## AlN(10-10), with one F on each top Al and one H on each top N, after replacing 1.1 N per nm² by 3 F each, A = 0.93 nm² per surface cell
r²SCAN+rVV10 results
remark: a rebuilt layer, which a real surface needn't reach
shift of the vacuum level from the unmodified surface (against the potential deep in the slab): 0.35 eV